| formula | symmetry | case | theory | remark | result | observed |
|---|---|---|---|---|---|---|
| WPt₆Ni | P4/mmm, tetragonal | - | r2SCAN | - | average DOS within approximately ±0.4 eV of the Fermi level 0.780 states/eV per atom; DOS spin polarization near EF -27.62 %; highest spin moment of any atom 1.013 Bohr magnetons | - |
| Rh2MoWO10 | Pmm2 | - | PBEsol | - | average DOS within approximately ±0.4 eV of the Fermi level 0.350 states/eV per atom; DOS spin polarization near EF 7.79 %; highest spin moment of any atom 0.146 Bohr magnetons | - |
| Ca₃MnN₄ | Pmn2₁, orthorhombic | - | r2SCAN | - | average DOS within approximately ±0.4 eV of the Fermi level 0.270 states/eV per atom; DOS spin polarization near EF 99.78 %; highest spin moment of any atom 0.915 Bohr magnetons | - |
| Cr3HfTi2N6 | P3m1 | neutral Cr vacancy (site 1 of 3), 48-atom cell | HSE06 | - | average DOS within approximately ±0.4 eV of the Fermi level 0.179 states/eV per atom; DOS spin polarization near EF -21.92 %; total spin moment per cell 27.48 Bohr magnetons; highest spin moment of any atom 2.579 Bohr magnetons | - |
| SrCoGa5 | P4/mmm | Hf substituting for Sr, 1 in 4 | PBEsol | - | average DOS within approximately ±0.4 eV of the Fermi level 0.349 states/eV per atom | - |
| Ba₂MgAl₇ | P4̄m2, tetragonal | neutral vacancy on the Al sublattice (V(Al)) (site 3 of 5), 30-atom cell | r2SCAN | - | average DOS within approximately ±0.4 eV of the Fermi level 0.291 states/eV per atom | - |
| ordered Ta₂Ga₀.₅Al₀.₅C | Amm2, orthorhombic | - | PBEsol | - | average DOS within approximately ±0.4 eV of the Fermi level 0.338 states/eV per atom | - |
| h-TiAl₂ | - | - | SOGGA | - | average DOS within approximately ±0.4 eV of the Fermi level 0.494 states/eV per atom | - |
| Fe₃Ni₄Al | I4/mmm, tetragonal | - | PBEsol | - | average DOS within approximately ±0.4 eV of the Fermi level 0.834 states/eV per atom; DOS spin polarization near EF -43.76 %; highest spin moment of any atom 2.538 Bohr magnetons | - |
| Ca₂MgCoRh | C2/c, monoclinic | - | optB88-vdW | - | average DOS within approximately ±0.4 eV of the Fermi level 0.742 states/eV per atom; DOS spin polarization near EF -36.18 %; highest spin moment of any atom 1.046 Bohr magnetons | - |
| Sc4CNSe2 | P2/m | neutral N-on-C antisite, 32-atom cell | PBEsol | - | average DOS within approximately ±0.4 eV of the Fermi level 0.306 states/eV per atom | - |
| Nb₃Ni | Pm3̄n, cubic | - | optB88-vdW | - | average DOS within approximately ±0.4 eV of the Fermi level 1.153 states/eV per atom | - |
| Nb₆RhAu | Pm3̄, cubic | neutral Nb on the Rh site (Nb(Rh)), 32-atom cell | PBEsol | - | average DOS within approximately ±0.4 eV of the Fermi level 0.948 states/eV per atom | - |
| TiNbMo2Al12 | I4/mmm | neutral Mo vacancy, 32-atom cell | HSE06 | - | average DOS within approximately ±0.4 eV of the Fermi level 0.185 states/eV per atom | - |
| TiNbSn₄ | I4/mcm, tetragonal | Nb-site Mo (Mo(Nb)), 1 in 4 | TM | - | average DOS within approximately ±0.4 eV of the Fermi level 0.626 states/eV per atom | - |
| Mn₂RuAl₅ | Imm2, orthorhombic | - | PBEsol | - | average DOS within approximately ±0.4 eV of the Fermi level 0.683 states/eV per atom; DOS spin polarization near EF -47.81 %; highest spin moment of any atom 1.705 Bohr magnetons; enthalpy of mixing ΔH_mix from the P4/mmm end members Mn₃Al₅ and Ru₃Al₅ 17.82 meV/atom | - |
| Pd₇Au₆Sn₃ | P4/mmm, tetragonal | neutral Au on the Sn site (Au(Sn)) (next to 4 Au and 8 Pd), 32-atom cell | HISS | - | average DOS within approximately ±0.4 eV of the Fermi level 0.240 states/eV per atom | - |
| Ni₂CuAl₅ | R3m, rhombohedral | neutral vacancy on the Ni sublattice (V(Ni)) (12-fold site), 32-atom cell | r2SCAN+rVV10 | - | average DOS within approximately ±0.4 eV of the Fermi level 0.392 states/eV per atom | - |
| NbW₃Rh₄Ni₈ | I4/mmm, tetragonal | - | PBEsol | - | average DOS within approximately ±0.4 eV of the Fermi level 0.989 states/eV per atom; G_VRH 98.26 GPa; VRH Young's modulus 263.1 GPa; maximum zone-centre phonon frequency ω_max of the modelled cell 263.9 cm^-1; enthalpy of mixing ΔH_mix from the P4/mmm end members WRhNi₂ and NbRhNi₂ 2.657 meV/atom; νH 0.339 | - |
| Ti₅Ge₃ | P6₃/mcm, hexagonal | Ge-site vanadium, 1 in 12 | HSE06 | - | average DOS within approximately ±0.4 eV of the Fermi level 0.473 states/eV per atom | - |
| A15 Cr₃Ge | - | - | N12 | - | average DOS within approximately ±0.4 eV of the Fermi level 0.790 states/eV per atom | - |
| L12 FePt₃ | Pm3̄m, cubic | - | r2SCAN | not the ground state | average DOS within approximately ±0.4 eV of the Fermi level 0.795 states/eV per atom; DOS spin polarization near EF -33.86 %; highest spin moment of any atom 3.575 Bohr magnetons | ordered moment 3.3 μB (Cu3Au type, for Fe, atomically ordered, neutron diffraction) |
| IrPt₇ | Fm3̄m, cubic | - | HISS | - | average DOS within approximately ±0.4 eV of the Fermi level 1.099 states/eV per atom | - |
| MoPd₃ | I4/mmm, tetragonal | neutral Mo on the Pd site (Mo(Pd)) (site 2 of 2), 36-atom cell | mBEEF | - | average DOS within approximately ±0.4 eV of the Fermi level 0.782 states/eV per atom | - |